| formula | space group | system | functional | remark | result |
|---|---|---|---|---|---|
| SiO2/4H-SiC(1-100) interface | - | O atom (bonded to 2 Si at 1.63 to 1.65 Å with an angle of 123°; 3.4 Å from the defect's centre; 0.3 Å into the amorphous SiO2 from the interface) at interstitial H (charge 0; spin moment 1 μB; 0.1 Å into the 4H-SiC from the interface) in a stack | PBEsol ΔSCF on HSE06 geometries | atoms' shifts narrowly missed their lab check; one small model of the interface; the mean of any spin-split line | core-level O 1s binding-energy shift (relative to the mean line inside the amorphous SiO2 without the defect) -0.68 eV |
| amorphous HfSiO4 | - | reaction Si-O + HCl → Si-Cl + H-O of one molecule with one Si-O bond, at one 1.57 Å bond picked for a low transition state, with the attacked Si bonded to 4 O, and the leaving O to 1 Si and 1 Hf at an angle of 163° to the bond | r²SCAN on r²SCAN+rVV10 geometries | the same calculation in r2SCAN+rVV10 missed its lab check on reaction energies; a learned potential made the glass; other bonds change too; the search is unsure in glasses with a metal; the molecule splits at another bond first; the attacked bond doesn't fully break | reaction energy (from the free gas and the empty glass, negative if favourable) 0.92 eV |
| amorphous In-Ga-O with In:Ga = 1:2 | - | Ga atom (bonded to 5 O at 1.91 to 2.00 Å), quenched structure 6, no defects | r²SCAN with semicore states | such values missed their lab check; a learned potential made the glass | quadrupole coupling C_Q of ⁷¹Ga -17.7 MHz |
| bare Pnma-NiSi(010) (shortest cell edge along b) | - | surface Ni atom (bonded to 5 Si, and to I of the adsorbate; 0.3 Å above the adsorbate-free surface's top heavy atom) beside intact adsorbed HI, at a coverage of 0.89/nm² | r²SCAN on r²SCAN+rVV10 geometries | the thin slab distorts; the surface is metastable, as it has a lower form; at best metastable, as a reacted form is lower | Bader charge of Ni (ground state) -0.31 e; Bader charge of Ni (with the core hole, counting its charge) 0.06 e |
| pristine β-Si3N4(0001) | - | surface N atom (bonded to 3 Si, and to Ti of the adsorbate; 0.1 Å below the adsorbate-free surface's top heavy atom) beside intact adsorbed Ti(NMe2)4, at a coverage of 0.67/nm² | r²SCAN on r²SCAN+rVV10 geometries | the surface is metastable, as it has a lower form; at best metastable, as a reacted form is lower | Bader charge of N (ground state) -2.17 e; Bader charge of N (with the core hole, counting its charge) -1.70 e |
| cubic Sc2O3 | Ia-3 | vacancy of O next to interstitial H, charge +1 | DFT (r2SCAN) | such values missed their lab check, which had only other elements; the H fills the vacancy | initial-state Sc 2p binding-energy shift from the perfect crystal (mean over 2 atoms 2.2 Å from the defect's centre, the lower in value of 2 sorts there) 0.29 eV; initial-state Sc 2p binding-energy shift from the perfect crystal (mean over 2 atoms 2.2 Å from the defect's centre, the higher in value of 2 sorts there) 0.34 eV |
| the reaction AlH(CH3)2* → AlH(CH3)* + CH3* on Al-terminated RuAl(100) precovered with 14.9 Al per nm² | - | 1.07 nm² cell | r²SCAN+rVV10//rev-vdW-DF2 | this method puts whole depositions too far uphill; the layer is metastable | reaction energy (each species adsorbed separately) -0.27 eV |
| reaction RhCp(CO)* → Rh(Cp)* + CO* on Rh(100) | - | - | harmonic transition-state theory on r²SCAN+rVV10//rev-vdW-DF2 | the same calculation in rev-vdW-DF2 missed its lab check on barriers | log10 of the backward rate constant in s⁻¹ (300 °C, per site at unit coverages) 12.4 |
| ordered Hf0.5Zr0.5O2 | Pc, #7 | N_O-La_Zr associate, polar orthorhombic phase, Hf and Zr in alternate (001) planes, charge +1, spin 1/2, on the O site with 2 Hf and 2 Zr at a mean 2.19 Å, about C1 symmetry, nucleus: Hf with 7 O at 1.99 to 2.45 Å and 1 N at 2.14 Å, 2.14 Å from the atom with the most spin | PBEsol on HSE06 geometries | the isotropic part lacks core polarization | isotropic ¹⁷⁷Hf hyperfine coupling a -14.7 MHz; axial ¹⁷⁷Hf hyperfine coupling b (A∥ = a + 2b) -0.35 MHz |
| bare ruthenium (0001) substrate | - | band of the skeletal bend at Si bonded to three C and three Ru (mixed with the symmetric Ru-Si stretch of Si bonded to three C and three Ru; Ru-C stretch of CH3 bonded to Ru and Si; one mode per cell) at the reacting site after the step SiHMe3 → SiMe3* + H*, in-plane cell area of 1.0 nm² | rev-vdW-DF2 | not checked against measurements; the product may have lower forms | infrared intensity (per cell, field normal to the surface) 6.1 km/mol |
| vacant As site close to the coherent, pseudomorphic Al0.25Ga0.75As/GaAs(001) interface | - | 6.4 Å inside the GaAs layer from interface no. 1, 4-fold Ga coordination | TASK | one site in one model; a metastable level in HSE06; the defect moves or rebonds away from this site; not converged with the cell's size; the same calculation in HSE06 missed its lab check | transition level above valence band of GaAs (-1/-2) 1.00 eV; transition level above valence band of GaAs (-2/-3) 0.57 eV |
| S replacing Cu at the coincident-site interface formed by Al-terminated θ-CuAl2(001) and O-terminated α-quartz SiO2(0001) | - | solute on an Cu site 1.6 Å from the interface, one per 1.08 nm², 3:5 cell match, 15° rotation, SiO2 strain 3.5% and -0.4% | DFT (r2SCAN) | not checked against measurements; an idealized interface, with no sites tried inside the SiO2; the partner has distorted; the solute relaxes over 1 Å off that site | segregation energy from its most stable form, off the lattice sites beside an empty Cu site, in bulk CuAl2 (negative if bound) -1.29 eV |